Calculated properties

* [Ru(C₁₀H₁₂N₂O₈)(OH)]²⁻ dissolved in water, octahedral, doublet, ligand bound by 2 amine N and 3 carboxyl O; ligand, in any protonation state: ethylenediaminetetraacetate: ωB97M-V/SMD//B3LYP-D4 with no outer waters smallest Wiberg index between ruthenium and a coordinated carboxyl oxygen 0.32, highest WBI among the bonds from Ru to the ligand's carboxyl O atoms 0.42, lowest Wiberg bond order from ruthenium to the ligand's amine N 0.36, WBI_max(Ru–N_amine), ligand 0.38, Ru-OH bond order (Wiberg) 0.62